First-principles data

Calculations on the reaction Hacac → acac* + H* (by O-H scission, opening one of the surface's Si-O bonds; Hacac = acetylacetone (enol)) on a-SiO₂ with an OH site density of 4.1 sites/nm² (in-plane cell area 1.45 nm², pressure of the gas 10 Pa) with transition-state theory on rev-vdW-DF2//r²SCAN+rVV10 (remark: this method missed its lab check on sticking probabilities; one patch of a glass that a learned potential made; the product can fall back, so it assumes a further step that takes 1 s; the slab has a lower form; with estimated vibrations) yield a log10(r_net / s⁻¹) per site at 150 °C, competing reactions neglected of -7.2, a log10(r_net / s⁻¹) per site at 250 °C, competing reactions neglected of -8.6, a log10(r_net / s⁻¹) per site at 350 °C, competing reactions neglected of -9.7 and a log10(r_net / s⁻¹) per site at 450 °C, competing reactions neglected of -10.4. Calculations on the reaction RuO4 → RuO3* + O* on Mo(110) with a (2×1) array of threefold-coordinated O adatoms at a coverage of 0.5 ML (in-plane cell area 1.12 nm², pressure of the gas 10 Pa) with transition-state theory on rev-vdW-DF2//r²SCAN+rVV10 (remark: this method missed its lab check on sticking probabilities; a higher saddle may lie on the way; includes a rearrangement of the surface; other bonds change too; the adsorbed molecule has a nearly broken bond; the product can fall back, so it assumes a further step that takes 1 s) yield a log10(r_net / s⁻¹) per site at 150 °C, competing reactions neglected of -3.1, a log10(r_net / s⁻¹) per site at 250 °C, competing reactions neglected of -2.4, a log10(r_net / s⁻¹) per site at 350 °C, competing reactions neglected of -2.0 and a log10(r_net / s⁻¹) per site at 450 °C, competing reactions neglected of -1.6. Calculations on the reaction Ru(EtCp)2 → C14H17Ru* + H* (by C-H scission; Ru(EtCp)2 = bis(ethylcyclopentadienyl)ruthenium) at a full inhibitor layer of HCOOH (bound by HCOOH → CHO2* + ½ H2; 7.6 per nm²) on bare Ru(0001) (1.57 nm² cell, gas at 10 Pa) with transition-state theory on rev-vdW-DF2//r²SCAN+rVV10 (remark: not checked against measurements; from a constrained structure, not a true saddle; the final products' energy is unknown; with estimated vibrations) yield a log10(r_net / s⁻¹) per site at 150 °C, competing reactions neglected of -30.1, a log10(r_net / s⁻¹) per site at 250 °C, competing reactions neglected of -24.7 and a log10(r_net / s⁻¹) per site at 350 °C, competing reactions neglected of -20.9. Calculations on the reaction O-H* + Mo(NtBu)2(NMe2)2 → O-Mo(NtBu)2(NMe2)* + HNMe2 (Mo(NtBu)2(NMe2)2 = bis(tert-butylimido)bis(dimethylamido)molybdenum) at a full inhibitor layer of (dimethylamino)trimethylsilane (bound by SiMe3(NMe2) + H* → SiC3H9* + C2H7N; 2.7 per nm²), less one molecule per cell, on amorphous Al2O3 with 7.2 OH per nm² (1.11 nm² cell, gas at 10 Pa) with transition-state theory on ωB97M-V//r²SCAN+rVV10 (remark: not checked against measurements; a surface atom is drawn up, over an unknown barrier; crowded by its periodic images; from a constrained structure, not a true saddle; one patch of a glass that a learned potential made; the slab has a lower form; the true top may be higher; with estimated vibrations) yield a log10(r_net / s⁻¹) per site at 150 °C, competing reactions neglected of 0.0, a log10(r_net / s⁻¹) per site at 250 °C, competing reactions neglected of -1.1 and a log10(r_net / s⁻¹) per site at 350 °C, competing reactions neglected of -1.8. Calculations on the reaction Mo(CO)6 → Mo(CO)5* + CO* at a full inhibitor layer of butylamine (bound by BuNH2 → C4H10N* + ½ H2; 6.1 per nm²), less one molecule per cell, on bare W(110) (1.48 nm² cell, gas at 10 Pa) with transition-state theory on optB88-vdW//r²SCAN+rVV10 (remark: not checked against measurements; from a constrained structure, not a true saddle; the inhibitors move aside, over an unknown barrier; the top may be a constrained point on the way into the layer; with estimated vibrations) yield a log10(r_net / s⁻¹) per site at 150 °C, competing reactions neglected of -32.9, a log10(r_net / s⁻¹) per site at 250 °C, competing reactions neglected of -27.0 and a log10(r_net / s⁻¹) per site at 350 °C, competing reactions neglected of -23.0. With transition-state theory on optB88-vdW//r²SCAN+rVV10, we obtain for the reaction Ru(tmm)(CO)3 → Ru(tmm)(CO)2* + CO (Ru(tmm)(CO)3 = tricarbonyl(trimethylenemethane)ruthenium) at a full inhibitor layer of butylphosphonic acid (bound by BuPO3H2 + OH* → PC4H10O3* + H2O; 4.5 per nm²) on hydroxylated m-ZrO₂(1̄11), bridging OH coverage 4.5 nm⁻² (in-plane cell area 1.33 nm², pressure of the gas 10 Pa) (remark: not checked against measurements; a surface atom is drawn up, over an unknown barrier; from a constrained structure, not a true saddle; the final products' energy is unknown; the reference layer relaxed to a lower form; with estimated vibrations) a log10(r_net / s⁻¹) per site at 150 °C, competing reactions neglected of -97.6, a log10(r_net / s⁻¹) per site at 250 °C, competing reactions neglected of -79.1 and a log10(r_net / s⁻¹) per site at 350 °C, competing reactions neglected of -66.5. With transition-state theory on rev-vdW-DF2//r²SCAN+rVV10, we obtain for the reaction [C5H4N]* + Ru(dmbd)(CO)3 → [C5H4N]Ru(dmbd)(CO)2* + CO (Ru(dmbd)(CO)3 = tricarbonyl(2,3-dimethylbutadiene)ruthenium) at a full inhibitor layer of pyridine (bound by pyridine → C5H4N* + ½ H2; 4.7 per nm²) on bare Cu(111) surface (in-plane cell area 1.48 nm², pressure of the gas 10 Pa) (remark: not checked against measurements; from a constrained structure, not a true saddle; the final products' energy is unknown; with estimated vibrations) a log10(r_net / s⁻¹) per site at 150 °C, competing reactions neglected of -34.0, a log10(r_net / s⁻¹) per site at 250 °C, competing reactions neglected of -28.2 and a log10(r_net / s⁻¹) per site at 350 °C, competing reactions neglected of -24.2. With transition-state theory on optB88-vdW//r²SCAN+rVV10, we obtain for the reaction Ru(tmm)(CO)3 → Ru(tmm)(CO)2* + CO (Ru(tmm)(CO)3 = tricarbonyl(trimethylenemethane)ruthenium) at a full inhibitor layer of trimethoxy(propyl)silane (bound by Si(nPr)(OMe)3 + H* → SiC5H13O2* + CH4O; 1.6 per nm²) on a-Ta₂O₅ with an OH site density of 4.7 sites/nm² (in-plane cell area 1.27 nm², pressure of the gas 10 Pa) (remark: not checked against measurements; an unconfirmed saddle; one patch of a glass that a learned potential made; the slab has a lower form; with estimated vibrations) a log10(r_net / s⁻¹) per site at 150 °C, competing reactions neglected of -10.2, a log10(r_net / s⁻¹) per site at 250 °C, competing reactions neglected of -8.4 and a log10(r_net / s⁻¹) per site at 350 °C, competing reactions neglected of -7.2. With transition-state theory on r²SCAN+rVV10, we obtain for the reaction C6H11* + H2 → C6H12 + H* at a full inhibitor layer of 3-hexyne (bound by hexyne + H* → C6H11*; 2.5 per nm²) on a-HfO₂ with an OH site density of 6.7 sites/nm² (in-plane cell area 1.19 nm², pressure of the gas 10 Pa) (remark: this method missed its lab check on layers' densities and losses; a higher saddle may lie on the way; one patch of a glass that a learned potential made; with estimated vibrations) a log10(r_net / s⁻¹) per site at 150 °C, competing reactions neglected of -30.9, a log10(r_net / s⁻¹) per site at 250 °C, competing reactions neglected of -24.4, a log10(r_net / s⁻¹) per site at 350 °C, competing reactions neglected of -20.0 and a log10(r_net / s⁻¹) per site at 450 °C, competing reactions neglected of -16.8. With transition-state theory on rev-vdW-DF2//r²SCAN+rVV10, we obtain for the reaction Ru(cymene)(chd) → Ru(chd)* + cymene* (Ru(cymene)(chd) = (1,3-cyclohexadiene)(p-cymene)ruthenium) on clean TiSi₂(001) with the C54 structure (in-plane cell area 1.57 nm², pressure of the gas 10 Pa) (remark: this method missed its lab check on sticking probabilities; a by-product's leaving isn't counted; a higher saddle may lie on the way; a lower path may exist; its electronic state is in doubt; other bonds change too; the adsorbed molecule has a nearly broken bond; the product can fall back, so it assumes a further step that takes 1 s; the saddle covers only part of the step; the saddle may be that of another motion; the slab has a lower form; with estimated vibrations) a log10(r_net / s⁻¹) per site at 150 °C, competing reactions neglected of 3.8, a log10(r_net / s⁻¹) per site at 250 °C, competing reactions neglected of 3.9, a log10(r_net / s⁻¹) per site at 350 °C, competing reactions neglected of 3.4 and a log10(r_net / s⁻¹) per site at 450 °C, competing reactions neglected of 3.0. With transition-state theory on HSE06-D3(BJ)//r²SCAN+rVV10, we obtain for the reaction [C4H10O3Si]H* + HfCp(NMe2)3 → [C4H10O3Si]Hf(C5H5)(NMe2)2* + HNMe2 (HfCp(NMe2)3 = (cyclopentadienyl)tris(dimethylamido)hafnium) at a full inhibitor layer of butyltrihydroxysilane (bound by Si(nBu)(OH)3 + NH2* → SiC4H11O3* + NH3; 3.4 per nm²) on amorphous Si3N4 with 4.3 NH2 and 4.3 NH per nm² (1.16 nm² cell, gas at 10 Pa) (remark: not checked against measurements; an unconfirmed saddle; its edge-sharing tetrahedra may be unusually reactive; one patch of a glass that a learned potential made; the separated products may be too high; the slab has a lower form; with estimated vibrations) a log10(r_net / s⁻¹) per site at 150 °C, competing reactions neglected of -8.7, a log10(r_net / s⁻¹) per site at 250 °C, competing reactions neglected of -8.2 and a log10(r_net / s⁻¹) per site at 350 °C, competing reactions neglected of -7.9. With transition-state theory on r²SCAN+rVV10, we obtain for the reaction Si-H* + Si2Cl6 → Si-Si(SiCl3)Cl2* + HCl on Si(100)-(2×1), with one H on each dimer atom (1.18 nm² cell, gas at 10 Pa) (remark: this method missed its lab check on sticking probabilities; with estimated vibrations) a log10(r_net / s⁻¹) per site at 150 °C, competing reactions neglected of -17.8, a log10(r_net / s⁻¹) per site at 250 °C, competing reactions neglected of -14.6, a log10(r_net / s⁻¹) per site at 350 °C, competing reactions neglected of -12.3 and a log10(r_net / s⁻¹) per site at 450 °C, competing reactions neglected of -10.7.